With HSE06 hybrid DFT, we obtain for a F dopant on an O site (FO) in BeO (Pm-3n) (substituted fraction x = 1/24) a calculated widest gap near the Fermi level of 6.636 eV and a calculated gap between filled and empty levels of 0.000 eV. In the lab, undoped BeO (P63mc) shows a band gap of 10.6 eV.
With GGA-PBEsol, we obtain for GdCuO2 (R-3m) (remark: without LO-TO splitting) a highest zone-center phonon frequency of 666 cm⁻¹.
Calculations on ordered Sc0.5In0.5N (010) (Pmc21) (12.2-Å-thick slab) with DFT-LDA yield an electron affinity of 4.3 eV.
With MS0, we obtain for the (010) surface of Ag2HgGeSe3Te (Cm) (4.2 Å film) an ionization potential of 5.8 eV.